DFT results

| crystal | space group | system | method | result |
|---|---|---|---|---|
| ZnSnN2 | P3m1 | temperature: 300 | r2SCAN meta-GGA | κph ∥ c (300 K, BTE, r2SCAN) 8.18 W/(m·K) |
| Co2Hf3In3(21-30) slab | #189 | spin-paired calculation | DFT (PBEsol) | γ_surf 1.7 J/m2 |
| In3SbTe3 | #8 | carriers: electrons | HSE06 hybrid DFT | HSE06 conduction-band effective mass in the light-mass direction 0.09 m0; largest principal electron effective mass (HSE06) 0.18 m0; assured conduction-band density of states effective mass at the HSE06 level 0.10 m0; HSE06 conduction-band complexity factor 0.9; assured HSE06 conduction-band complexity factor 0.9; smallest HSE06-calculated vertical energy difference between the electron band and the next band near the CB edge 0.46 eV |
| GaGeTe | R-3m | temperature: 300 | Boltzmann equation in the hybrid HSE06+D3 | mean phonon thermal conductivity at 300 K from Boltzmann transport with the HSE06 hybrid functional 13.86 W/(m·K); κL along the lowest-κ direction at 300 K (HSE06, BTE) 3.42 W/(m·K); κph anisotropy ratio (max/min, 300 K, HSE06-BTE) 5.57; HSE06 mean relative line width of the phonon modes at 300 K from the Peierls-Boltzmann equation 0.52 %; relative coherence contribution to the lattice thermal conductivity at 300 K (BTE, HSE06) 0.29 % |
| AuO2Sr | #12 | gap: HSE06, wavelength: 589, thickness: 500 | r2SCAN meta-GGA | computed Kane energy at the minimum direct band gap 0.01 eV |
| chalcopyrite magnesium germanium arsenide | - | temperature: 900, bands: hse06, carriers: electrons, doping: 19 | strained cells' stresses (r²SCAN) | longitudinal modulus M passed to AMSET 99 GPa |
| BaYCuTe3 | Cmcm | - | Boltzmann equation in the hybrid HSE06 | fraction of the lattice thermal conductivity due to wave-like tunneling at 300 K with the HSE06 hybrid functional 9.99 %; κph anisotropy ratio (max/min, 300 K, HSE06-BTE) 2.71; κL along the lowest-κ direction at 300 K (HSE06, BTE) 0.77 W/(m·K); mean relative phonon linewidth at 300 K (HSE06) 3.0 %; mean phonon thermal conductivity at 300 K from Boltzmann transport with the HSE06 hybrid functional 1.30 W/(m·K) |
| Ca2CdO4Sr | #65 | - | HSEsol | computed Eg 4.1 eV |
| MgNiO2 | #123 | - | r²SCAN+U | B0 189 GPa |
| ordered In0.25Ga0.75N | #31 | - | r2SCAN meta-GGA | computed Kane energy at the minimum direct band gap 3.22 eV |
| Cu2KSe4V | #40 | - | r²SCAN+rVV10 | highest AO figure of merit for longitudinal acoustic waves 428.66 10⁻¹⁵ s³/kg; maximum Brillouin figure of merit n⁷p²/(ρv) 3921.5 10⁻⁹ m² s/kg; mean refractive index change per unit pressure 74.35 10⁻³ per GPa; highest photoelastic stress coefficient 78.5 per TPa |
| Bi2TiO5 | Cmc21 | - | r2SCAN meta-GGA | average volume per atom 16 Å³/atom |